Calculated properties

Formula & Symmetry & System & experimental value & Method & Maximum site-projected spin moment [Bohr magnetons] \\
\hline
manganese disulfide (MnS$_2$) & R-3m, no. 166 & with the lattice vectors of TiS$_2$ & unstrained MnS2 (Pa-3): ordered moment = 5 μB (for Mn, 4.2 K) & TM & 2.988 \\